In experiments on unstrained P (yellow (white) phosphorus, I-43m), the density is 1.82 g/cm³ (293 K). When P [P2/m] (+1% uniaxial strain parallel to [010]) is calculated with r2SCAN+D3(BJ), the lattice constant a is 4.451 Å, the lattice constant b is 3.321 Å, the lattice constant c is 5.563 Å, the density is 2.578 g/cm³, the mean distance to the nearest neighbour is 2.216 Å and the shortest distance from P to its first shell of neighbours is 2.216 Å.